Simulation summary

[r2SCAN] Sc2TiNi2 (space group P4/mbm): reflectivity at 450 nm = 52 %, reflectivity at 550 nm = 52 %, reflectivity at 633 nm = 53 %, reflectivity at 650 nm = 54 %
[r2SCAN] Sn2AsP (space group R-3m): reflectivity at 450 nm = 71 %, reflectivity at 550 nm = 73 %, reflectivity at 633 nm = 67 %, reflectivity at 650 nm = 66 %
[r2SCAN] cubic Np2N3 (space group Ia-3, cubic): reflectivity at 450 nm = 29 %, reflectivity at 550 nm = 27 %, reflectivity at 633 nm = 29 %, reflectivity at 650 nm = 29 %
[r2SCAN] monoclinic SnAu4Sb (space group C2/m, monoclinic): reflectivity at 450 nm = 73 %, reflectivity at 550 nm = 79 %, reflectivity at 633 nm = 80 %, reflectivity at 650 nm = 80 %
[r2SCAN] Fe15Si (space group Pm-3m): reflectivity at 450 nm = 49 %, reflectivity at 550 nm = 52 %, reflectivity at 633 nm = 55 %, reflectivity at 650 nm = 55 %
[r2SCAN] ScAg7Zn5 (space group Imm2): reflectivity at 450 nm = 57 %, reflectivity at 550 nm = 69 %, reflectivity at 633 nm = 75 %, reflectivity at 650 nm = 76 %
[r2SCAN] tetragonal TlAu2Li5 (space group I4/mmm, tetragonal): reflectivity at 450 nm = 81 %, reflectivity at 550 nm = 85 %, reflectivity at 633 nm = 84 %, reflectivity at 650 nm = 83 %
[r2SCAN] hexagonal SnFe3Ti2 (space group P63/mmc, hexagonal): reflectivity at 450 nm = 53 %, reflectivity at 550 nm = 54 %, reflectivity at 633 nm = 58 %, reflectivity at 650 nm = 58 %